Formula; Space group; System; Method; Remark; Binding energy to the dislocation in charge state 0 (positive = attractive) [eV]
GaAs; F-43m; chromium on the gallium sublattice at the Ga core of an undissociated 60° perfect dislocation, Burgers vector 1/2⟨110⟩, line along ⟨110⟩, glide plane (111), core structure: glide set, with a 5/7 ring and a single period, one defect per 16.0 Å of line; HSE06 on r2SCAN geometries; the same calculation in r2SCAN missed its lab check in Si; 0.69